Computed values

[r²SCAN] fluorine substituting for oxygen in amorphous indium gallium oxide with In:Ga = 1:5, at an O site originally bonded to Ga at 1.84 Å, Ga at 1.84 Å, Ga at 1.92 Å (remark: a learned potential made the glass; not checked against measurements; one site in one model): transition level below conduction band (+1/-1) = -0.41 eV
[a collision-limit estimate on PBE0-D3(BJ)] gas-phase reaction Ru(Me-amd)3 → Ru(Me-amd)2 + Me-amd, Me-amd: N,N'-dimethylacetamidinato (remark: not checked against measurements): log10 of an upper bound on the high-pressure rate constant in s⁻¹ (200 °C) = -8.8, log10 of an upper bound on the high-pressure rate constant in s⁻¹ (300 °C) = -3.6, log10 of an upper bound on the high-pressure rate constant in s⁻¹ (400 °C) = 0.1
[r²SCAN] a-InGaZnO₄, In atom (with a share of the trapped electrons; neighbours O at 2.12, 2.18, 2.26 and 2.31 Å; nearest metal In at 2.84 Å; 2.08 Å from the defect) at an O vacancy (charge 0; the missing O was bonded to 2 In, 1 Ga and 1 Zn; nearest metals In at 2.0 Å, In at 2.1 Å, Ga at 2.4 Å, Zn at 2.4 Å and In at 3.2 Å) (remark: such values missed their lab check, which had only other elements; a learned potential made the glass): quadrupole coupling C_Q of ¹¹⁵In = -298 MHz, field-gradient asymmetry η = 0.82
[PBE0-D3(BJ)//ωB97X-D3(BJ)] the gas-phase dissociative ionization e⁻ + MoF2Cl → MoF2⁺ + Cl + 2 e⁻ (remark: not checked against measurements): thermochemical threshold energy at 0 K = 12.93 eV